Calculated properties

the gas-phase dissociative ionization e⁻ + c-C4F7 → C4F6⁺ (SMILES FC1(F)[C]C(F)(F)C1(F)F) (rearranged) + F + 2 e⁻, parent molecule: heptafluorocyclobutyl radical
functional: PBE0-D3(BJ)//ωB97X-D3(BJ)
remark: not checked against measurements
thermodynamic energy threshold E$_{thr}$ at 0 K: 12.04 eV

RuCl3 + O⁺ + 2e⁻ channel in the electron ionization of gas-phase RuOCl3
functional: r²SCAN-D4//ωB97X-D3(BJ)
remark: not checked against measurements
thermodynamic energy threshold E$_{thr}$ at 0 K: 18.19 eV

reaction Si(SiH$_3$)Cl$_3$(g) + e⁻ → SiCl$_3$(g) + SiH$_3$⁻(g)
functional: r²SCAN-D4//ωB97X-D3(BJ)
remark: not checked against measurements
thermodynamic energy threshold E$_{thr}$ at 0 K: 1.76 eV

gas-phase negative ion formation via e⁻ + CH$_2$FBr → CH$_2$F + Br⁻
functional: CCSD(T)//ωB97X-D3(BJ)
remark: not checked against measurements
thermodynamic energy threshold E$_{thr}$ at 0 K: -0.36 eV

the gas-phase ion-pair formation e⁻ + Ir(CO)(NH3) → Ir(NH3)⁻ (as loosely held pieces) + CO⁺ + e⁻
functional: CCSD(T)//ωB97X-D3(BJ)
remark: not checked against measurements
thermodynamic energy threshold E$_{thr}$ at 0 K: 16.54 eV

gas-phase dissociative ionization e⁻ + GeF4(thf) → GeF3(thf)⁺ + F + 2 e⁻, thf: tetrahydrofuran
functional: B2GP-PLYP-D3(BJ)//ωB97X-D3(BJ)
remark: not checked against measurements
thermodynamic energy threshold E$_{thr}$ at 0 K: 11.83 eV

gas-phase dissociative ionization e⁻ + Si(iPr)F3 → Si(iPr)F2⁺ + F + 2 e⁻
functional: B2GP-PLYP-D3(BJ)//ωB97X-D3(BJ)
remark: not checked against measurements
thermodynamic energy threshold E$_{thr}$ at 0 K: 14.33 eV

gas-phase ion-pair formation e⁻ + SiH(OMe) → SiH⁻ + OCH3⁺ (rearranged) + e⁻
functional: PBE0-D3(BJ)//ωB97X-D3(BJ)
remark: not checked against measurements
thermodynamic energy threshold E$_{thr}$ at 0 K: 10.43 eV

the gas-phase dissociative electron attachment e⁻ + Ta(SH)2 → Ta(SH) + SH⁻
functional: B2GP-PLYP-D3(BJ)//ωB97X-D3(BJ)
remark: not checked against measurements; a ground state's spin is unsure; spin-contaminated
thermodynamic energy threshold E$_{thr}$ at 0 K: 1.87 eV

the gas-phase dissociative ionization e⁻ + GaMe2(NEt2) → GaMe2⁺ + NEt2 + 2 e⁻
functional: ωB97M-V//ωB97X-D3(BJ)
remark: not checked against measurements
thermodynamic energy threshold E$_{thr}$ at 0 K: 9.25 eV

gas-phase negative ion formation via e⁻ + WF$_4$Cl → WF$_4$⁻ + Cl
functional: CCSD(T)//ωB97X-D3(BJ)
remark: not checked against measurements
thermodynamic energy threshold E$_{thr}$ at 0 K: 1.07 eV

gas-phase dissociative electron attachment e⁻ + BCl3(thf) → BCl2(thf)⁻ (rearranged) + Cl, thf: tetrahydrofuran
functional: r²SCAN-D4//ωB97X-D3(BJ)
remark: not checked against measurements
thermodynamic energy threshold E$_{thr}$ at 0 K: 3.22 eV

gas-phase dissociative ionization e⁻ + BMeEt → BEt⁺ (rearranged) + CH3 + 2 e⁻
functional: ωB97M-V//ωB97X-D3(BJ)
remark: not checked against measurements
thermodynamic energy threshold E$_{thr}$ at 0 K: 11.69 eV

gas-phase dissociative ionization e⁻ + SiMe(NH2)2 → Si(NH2)2⁺ + CH3 + 2 e⁻
functional: PBE0-D3(BJ)//ωB97X-D3(BJ)
remark: not checked against measurements
thermodynamic energy threshold E$_{thr}$ at 0 K: 9.85 eV

the gas-phase ion-pair formation e⁻ + AlMe(NH2) → AlMe⁺ + NH2⁻ + e⁻
functional: PBE0-D3(BJ)//ωB97X-D3(BJ)
remark: not checked against measurements
thermodynamic energy threshold E$_{thr}$ at 0 K: 10.13 eV

gas-phase negative ion formation via e⁻ + CrO$_2$Cl$_2$ → CrOCl$_2$ + O⁻
functional: ωB97M-V//ωB97X-D3(BJ)
remark: not checked against measurements; unsure, as CCSD(T) disagrees; the double hybrid and the other functionals disagree
thermodynamic energy threshold E$_{thr}$ at 0 K: 1.89 eV

gas-phase ion-pair formation e⁻ + AlCl(OEt) → Al(OEt)⁺ + Cl⁻ + e⁻
functional: r²SCAN-D4//ωB97X-D3(BJ)
remark: not checked against measurements
thermodynamic energy threshold E$_{thr}$ at 0 K: 8.10 eV

reaction InH(NH$_2$)(g) + e⁻ → InH(g) + NH$_2$⁻(g)
functional: B2GP-PLYP-D3(BJ)//ωB97X-D3(BJ)
remark: not checked against measurements
thermodynamic energy threshold E$_{thr}$ at 0 K: 0.97 eV

ionizing collision of an electron with a free AlH$_2$(AsH$_3$) molecule producing AlH(AsH$_3$) + H⁺ + 2e
functional: B2GP-PLYP-D3(BJ)//ωB97X-D3(BJ)
remark: not checked against measurements
thermodynamic energy threshold E$_{thr}$ at 0 K: 15.87 eV

the gas-phase dissociative electron attachment e⁻ + CHClBr2 → CClBr2⁻ + H
functional: ωB97M-V//ωB97X-D3(BJ)
remark: not checked against measurements
thermodynamic energy threshold E$_{thr}$ at 0 K: 1.77 eV

the gas-phase dissociative ionization e⁻ + Co(OH)2 → Co(OH) + OH⁺ + 2 e⁻
functional: r²SCAN-D4//ωB97X-D3(BJ)
remark: not checked against measurements
thermodynamic energy threshold E$_{thr}$ at 0 K: 17.29 eV

gas-phase DI channel e⁻ + PFBr → 2e⁻ + PBr⁺ + F
functional: r²SCAN-D4//ωB97X-D3(BJ)
remark: not checked against measurements
thermodynamic energy threshold E$_{thr}$ at 0 K: 13.87 eV

gas-phase ion-pair formation e⁻ + Mo(iPrCp)H2 → Mo(iPrCp)H⁺ + H⁻ + e⁻
functional: PBE0-D3(BJ)//ωB97X-D3(BJ)
remark: not checked against measurements; a ground state's spin is unsure
thermodynamic energy threshold E$_{thr}$ at 0 K: 8.15 eV

gas-phase ion-pair formation e⁻ + SnHEt2 → SnEt2⁺ + H⁻ + e⁻
functional: ωB97M-V//ωB97X-D3(BJ)
remark: not checked against measurements
thermodynamic energy threshold E$_{thr}$ at 0 K: 8.60 eV